Calculations on Mg3CdF8 (Amm2) with SevenNet-l3i5 (machine-learned potential) yield an energy relative to the Pmmm ordering of -12.93 meV/atom. With MACE-MPA-0 (machine-learned potential), we obtain for Co2PdSi6 (cobalt palladium silicide) (P-3m1, trigonal) a VRH shear modulus G of 51.34 GPa, a Hill-averaged Young's modulus of 140.3 GPa, a C11 of 249.1 GPa, a C12 of 132.8 GPa, a C13 of 141.1 GPa and a C33 of 246.0 GPa. Calculations on Mg2SnSiN4 (I-4, tetragonal) (-1% (001) biaxial strain) with PET-OMAD-S (machine-learned potential) yield an average volume per atom of 12.2 Å³/atom. Calculations on KCrF3 (potassium chromium fluoride) (I4/mcm, tetragonal) with HSE06 yield a theoretical energy gap of 1.05 eV. Calculations on In3Ga4AlAs8 (indium gallium aluminum arsenide) (Pm, monoclinic) with PET-OMat-S (machine-learned potential) yield a Debye temperature Θ_D from the average sound velocity of 283.0 K. Calculations on GePb3C4 (R3m) with PET-MAD-S 1.6 (machine-learned potential) yield a C11 of 140.2 GPa, a C12 of 113.5 GPa, a C13 of 12.30 GPa, a C33 of 59.90 GPa and a C44 of -0.76 GPa. Calculations on Pb2Sn2SeTe3 (P4/mmm, tetragonal) with MACE-MPA-0 (machine-learned potential) yield an E_f of -0.38 eV atom⁻¹. Calculations on SrTi2B2O7 (R32, rhombohedral) with r2SCAN yield a maximum site-projected spin moment of 0.917 μ_B.